gaseous Mo(C6H6), name: (benzene)molybdenum
functional: ωB97X-D3(BJ)
Hirshfeld charge of the molybdenum atom: 0.41 e
Hirshfeld charge on the benzene ligand: -0.41 e